Calculated properties

We ran r2SCAN on r2SCAN+rVV10 geometries on a free-standing (100) slab of polar orthorhombic (Pca21) Hf0.5Zr0.5O2 with 5 cation layers (polar axis along c, alternating Hf and Zr planes, clean surfaces) (remark: not checked against measurements) and found that its surface energy σ (mean of both faces) is 1.59 J/m2, its energy with respect to the bulk monoclinic (P21/c) phase is 559.5 meV per cation, its bulk energy difference ΔE, parent phase minus monoclinic (P21/c) phase is 54.6 meV per cation and its vacuum level (VL) offset of the +P face with respect to the −P face is -0.13 eV.

We ran LDA on r2SCAN+rVV10 geometries on a Pbcn HfO2 (011) slab in vacuum (7 cation layers) (indices based on a 4.9 × 5.7 × 5.2 Å unit cell, bare surfaces) (remark: not checked against measurements) and found that its surface energy σ (mean of both faces) is 1.87 J/m2, its energy with respect to the bulk monoclinic (P21/c) phase is 816.1 meV per cation, its bulk energy difference ΔE, parent phase minus monoclinic (P21/c) phase is 184.9 meV per cation and its magnitude of the vacuum-level offset between the two faces is 0.00 eV.

When a free-standing (112) film of 8 cation layers cut from tetragonal (P42/nmc) ZrO2 (indexed on a 3.6 × 3.6 × 5.2 Å cell, with 5 H2O taken up on each face per 37 Å² cell) is calculated with r2SCAN+rVV10 (remark: this method missed its lab check; it may have no barrier to the lower form; only metastable), the surface energy σ (mean of both faces, relative to the crystal and free H2O at 0 K) is -0.84 J/m2 and the adsorption energy per H2O relative to the bare film (negative if favorable) is -1.284 eV.